## molybdenum trichloride, freestanding sheet
GGA-PBE results
remark: not the ground state
total magnetic moment per atom: 0.2 Bohr magnetons per atom

## Co2FeMnNi4 (P-4m2, #115)
RPBE results
total magnetic moment per atom: 1.5 Bohr magnetons per atom

## In3O6V (R3, #146)
r2SCAN+rVV10 results
total magnetic moment per atom: 0.2 Bohr magnetons per atom

## Ni2HfTiO6 (R3), +1.6% biaxial strain in the (0001) plane
mBJ results
total magnetic moment per atom: 0.4 Bohr magnetons per atom

## Pt3SSe7V (P3m1, #156)
rev-vdW-DF2 results
total magnetic moment per atom: 0.1 Bohr magnetons per atom

## alpha-manganese(II) telluride (P6_3/mmc, #194), (0001) biaxial strain, ε = -3%
DFT-LDA results
total magnetic moment per atom: 0.0 Bohr magnetons per atom

## CoCu2NiTi4 (P4mm, #99), (110) biaxial strain, ε = +3.6%
DFT-LDA results
total magnetic moment per atom: 0.1 Bohr magnetons per atom

## Mn2STe (P-6m2, #187), [11-20], [0001] shear strain component = +3.6%
GGA-PBE results
total magnetic moment per atom: 0.0 Bohr magnetons per atom

## FeMgO2 (R-3m, #166), (0001) biaxial strain, ε = -0.8%
GGA-PBE results
total magnetic moment per atom: 1.0 Bohr magnetons per atom

## CoCu3Ni2 (Pmmm, #47)
SCAN results
total magnetic moment per atom: 0.5 Bohr magnetons per atom

## Tl5CrO4 (Pmmn)
r2SCAN meta-GGA results
total magnetic moment per atom: 0.0 Bohr magnetons per atom

## Al2MnW (P4/mmm, #123)
GGA-PBE results
total magnetic moment per atom: 0.6 Bohr magnetons per atom

## InCrBr3 (P21/c)
rev-vdW-DF2 results
total magnetic moment per atom: 0.8 Bohr magnetons per atom

## shandite Co3S2Sn2
LAK results
total magnetic moment per atom: 0.4 Bohr magnetons per atom
expt.: saturation moment per atom 0.13 μB (shandite)

## NSiV2 (P4/mmm, #123)
GGA-PBEsol results
remark: not the ground state
total magnetic moment per atom: 0.0 Bohr magnetons per atom

## TmAu2In (Fm-3m), on the lattice of TmCu2In
PBE+U results
total magnetic moment per atom: 0.3 Bohr magnetons per atom